Formula & Space group & Functional & Remark & Energy of mixing ΔE$_{mix}$ (reference states: Sr$_{2}$Ta$_{2}$O$_{7}$ and Pb$_{2}$Ta$_{2}$O$_{7}$, both in space group C2/m) [meV atom⁻¹] \\
\hline
SrPbTa$_{2}$O$_{7}$ & No. 5 & PBE0 & doubtful: it includes the strain energy of another functional's geometry & -3.022 \\